Computed values

Calculations on a (0001)-oriented gamma-Ba$_4$Ta$_2$O$_9$ surface (space group P6$_3$/m, no. 176) (terminated by a half-occupied layer of Ba, with 3 O beneath, from the bulk band edges) with HSE06 yield a CBM depth below vacuum of -1.33 eV.
Calculations on an O-site vacancy neighboring a substitutional Ti impurity at the In site in bixbyite indium oxide with r2SCAN yield a charge-state transition level (3+/+) referenced to the VBM of 1.66 eV.
Calculations on Sb vacancy in RhSbAs (space group P21/c) (in the growth that favours it most) with r²SCAN with HSE06 band edges yield a formation energy at the VBM for charge state 0 of 2.77 eV, a formation energy at the VBM for charge state -1 of 3.19 eV and a formation energy at the VBM for charge state -3 of 4.50 eV.
With r²SCAN with HSE06 band edges, we obtain for Li on Cd's site in CdPtGeO5 (space group C2/c) (remark: further charges may be stable) a charge-state transition level (0/−) referenced to the VBM of 0.57 eV and a charge-state transition level (0/−) under the CBM of 1.79 eV.